Formula	Case	Functional	Remark	O K-edge absorption onset at a cross section of 0.25 Mb [eV]	Intensity-weighted mean energy of the O K-edge absorption (528–548 eV) [eV]	Oxygen K-edge absorption peak energy (1st of 3 peaks) [eV]	Position of the 2nd of 3 oxygen K-edge absorption peaks [eV]	O K-edge XANES peak position (peak 3 of 3) [eV]
InGaZnO4 quenched into the amorphous state at 270 K ps⁻¹	O atom (neighbours Ga at 1.90 Å (which has 5 O), Zn at 1.98 Å (4 O), Zn at 2.05 Å (4 O), In at 2.19 Å (5 O)), defect-free, melt-quenched sample 1, broadened by 1 eV, energy scale aligned to the experimental peak of ZnO	r2SCAN with a full core hole	such values missed their lab check; a learned potential made the glass	532.22	538.61	534.6	536.7	539.5